DFT results

With r²SCAN+U, we obtain for the (101) surface of Ba2MnGe2O7 (P-421m) an ionization potential (IP) of 4.42 eV. Calculations on the Hg₂Sb₂O₇ (211) surface (Fd3̄m, no. 227) with r²SCAN+rVV10 yield an ionization potential (IP) of 6.76 eV.